crystal & symmetry & theory & remark & result \\
\hline
monoclinic AuBr2ClK4 & P2/m, no. 10 & r²SCAN & - & density ρ 3.243 g/cm^3; mean nearest-neighbour (NN) spacing 3.247 angstrom; lattice parameter a 8.013 angstrom; unit-cell edge length b 4.616 angstrom; c-axis length 8.050 angstrom; lattice parameter β (conventional cell) 109.3 deg \\
Mn12W2CrFe & Imm2 & GGA-PBEsol & - & density ρ 10.36 g/cm^3; mean nearest-neighbour (NN) spacing 2.404 angstrom; lattice parameter a 5.714 angstrom; unit-cell edge length b 7.969 angstrom; c-axis length 7.992 angstrom; avg. distance from Fe to its 14 NNs 2.621 angstrom \\
TiCo5 & Cm & GGA-PBEsol & - & density ρ 8.674 g/cm^3; mean nearest-neighbour (NN) spacing 2.414 angstrom; avg. distance from Ti to its 12 NNs 2.522 angstrom \\
monoclinic Bi7S12Sb & Pm, no. 6 & HSE06+D3 & - & density ρ 6.536 g/cm^3; mean nearest-neighbour (NN) spacing 2.610 angstrom; lattice parameter a 11.09 angstrom; unit-cell edge length b 3.950 angstrom; c-axis length 11.42 angstrom; lattice parameter β (conventional cell) 90.42 deg \\
monoclinic AlBiNbO8Ta & P2, no. 3 & r²SCAN & - & density ρ 7.411 g/cm^3; mean nearest-neighbour (NN) spacing 1.941 angstrom; lattice parameter a 4.847 angstrom; unit-cell edge length b 5.741 angstrom; c-axis length 5.138 angstrom; lattice parameter β (conventional cell) 91.35 deg \\
orthorhombic ordered CsNa0.5Li0.5Te0.25Se0.75 & Fmm2, no. 42 & GGA-PBEsol & - & density ρ 4.109 g/cm^3; mean nearest-neighbour (NN) spacing 3.109 angstrom; lattice parameter a 9.774 angstrom; unit-cell edge length b 9.845 angstrom; c-axis length 16.06 angstrom; avg. distance from Te to its 4 NNs 2.975 angstrom \\
orthorhombic ordered Mg0.25Zn0.25Hg0.5S0.25Te0.75 & Amm2, no. 38 & GGA-PBEsol & - & density ρ 6.257 g/cm^3; mean nearest-neighbour (NN) spacing 2.619 angstrom; lattice parameter a 4.369 angstrom; unit-cell edge length b 8.906 angstrom; c-axis length 12.35 angstrom; avg. distance from Zn to its 4 NNs 2.586 angstrom \\
tetragonal ordered In0.5Ga0.5Se & P4/mmm, no. 123 & r²SCAN & - & density ρ 6.179 g/cm^3; mean nearest-neighbour (NN) spacing 2.839 angstrom; avg. distance from In to its 6 NNs 2.844 angstrom; avg. distance from Ga to its 6 NNs 2.844 angstrom \\
monoclinic ordered Cd0.2Hg0.8Se0.1S0.3Te0.6 & Pm, no. 6 & r²SCAN & - & density ρ 7.196 g/cm^3; mean nearest-neighbour (NN) spacing 2.705 angstrom; lattice parameter a 7.755 angstrom; unit-cell edge length b 4.499 angstrom; c-axis length 18.50 angstrom; lattice parameter β (conventional cell) 97.86 deg \\
monoclinic Fe2N3Pt3Ti6V & C2/m, no. 12 & r²SCAN & - & density ρ 9.202 g/cm^3; mean nearest-neighbour (NN) spacing 2.138 angstrom; lattice parameter a 9.636 angstrom; unit-cell edge length b 5.820 angstrom; c-axis length 6.948 angstrom; lattice parameter β (conventional cell) 94.01 deg \\
rhombohedral Cu3SSe3Ta & R3m, no. 160 & r²SCAN & - & density ρ 5.971 g/cm^3; mean nearest-neighbour (NN) spacing 2.365 angstrom; lattice parameter a 7.892 angstrom; c-axis length 9.909 angstrom; avg. distance from Cu to its 4 NNs 2.429 angstrom \\
orthorhombic Co3Ir5Rh & Imm2, no. 44 & GGA-PBEsol & doubtful & density ρ 17.89 g/cm^3; mean nearest-neighbour (NN) spacing 2.579 angstrom; lattice parameter a 3.721 angstrom; unit-cell edge length b 7.912 angstrom; c-axis length 7.821 angstrom; avg. distance from Co to its 12 NNs 2.615 angstrom \\
BaBiSbB2O7 & R3 & HSE & - & density ρ 5.871 g/cm^3; mean nearest-neighbour (NN) spacing 1.668 angstrom; lattice parameter a 5.110 angstrom; c-axis length 22.58 angstrom; avg. distance from Sb to its 3 NNs 1.955 angstrom; avg. distance from Bi to its 3 NNs 2.062 angstrom \\
monoclinic Ni2PtRu5 & Cm, no. 8 & r²SCAN & - & density ρ 12.95 g/cm^3; mean nearest-neighbour (NN) spacing 2.583 angstrom; lattice parameter a 9.226 angstrom; unit-cell edge length b 5.254 angstrom; c-axis length 4.610 angstrom; lattice parameter β (conventional cell) 110.2 deg \\
monoclinic Co2CuNi4Pt3 & C2, no. 5 & r²SCAN & - & density ρ 13.47 g/cm^3; mean nearest-neighbour (NN) spacing 2.529 angstrom; lattice parameter a 4.478 angstrom; unit-cell edge length b 12.97 angstrom; c-axis length 4.476 angstrom; lattice parameter β (conventional cell) 108.4 deg \\
cubic Br6Cs2Th & Fm-3m, no. 225 & HSE & - & density ρ 4.275 g/cm^3; mean nearest-neighbour (NN) spacing 3.106 angstrom; lattice parameter a 11.49 angstrom; average distance between each Br atom and its closest neighbour 2.833 angstrom \\